Calculated properties

orthorhombic LaSi in Cmcm by r2SCAN => largest local moment 0.16 μ_B, μ_0M 0.00 T, absolute spin polarisation at the Fermi level 0.00 %, energy of the lowest non-ferromagnetic order relative to the ferromagnetic state -14 meV per magnetic atom
trigonal MnCo3Ge2 in P-3m1 by r2SCAN => largest local moment 3.33 μ_B, μ_0M 1.02 T, absolute spin polarisation at the Fermi level 58 %, energy of the lowest non-ferromagnetic order relative to the ferromagnetic state 17 meV per magnetic atom
tetragonal HoNbGe in P4/nmm by r2SCAN (remark: 4f moments left out) => largest local moment 0.20 μ_B, μ_0M 0.13 T, absolute spin polarisation at the Fermi level 32 %
Cu5V2O10 in P21/c by r²SCAN+U => largest local moment 0.65 μ_B, μ_0M 0.00 T, energy of the lowest non-ferromagnetic order relative to the ferromagnetic state -16 meV per magnetic atom
hexagonal NbS2 in P63/mmc by r²SCAN+rVV10 => largest local moment 0.37 μ_B, μ_0M 0.00 T, absolute spin polarisation at the Fermi level 0.00 %, energy of the lowest non-ferromagnetic order relative to the ferromagnetic state -14 meV per magnetic atom
Mn3Fe3Ga2 in Pmmm by r2SCAN => largest local moment 3.41 μ_B, μ_0M 0.00 T, absolute spin polarisation at the Fermi level 0.00 %, energy of the lowest non-ferromagnetic order relative to the ferromagnetic state -14 meV per magnetic atom
ZnMoB4C16N16 in P-3m1 by r²SCAN+rVV10 (remark: the magnetic order is undecided) => largest local moment 1.00 μ_B, μ_0M 0.04 T, energy of the lowest non-ferromagnetic order relative to the ferromagnetic state 0.0 meV per magnetic atom
Sr2CaReO6 in P21/c by r2SCAN (remark: the magnetic order is undecided) => largest local moment 0.43 μ_B, μ_0M 0.08 T, absolute spin polarisation at the Fermi level 100 %, energy of the lowest non-ferromagnetic order relative to the ferromagnetic state 2 meV per magnetic atom